compound; system; theory; remark; calculated harmonic O-H stretch frequency [1/cm]; O–H bond length [Å]; net charge on H by Bader partitioning [e]
H_i in amorphous InGaZnO₄ with a low mass density of 5.24 g/cm³; H in a hydroxyl, charge state q = -1, hydroxyl O attached to Zn at 2.03 Å and to In at 2.18 Å, next O 2.52 Å from this H; DFT (r2SCAN); "a learned potential made the glass; this method's wavenumbers just missed their lab check"; 3497; 0.975; 0.54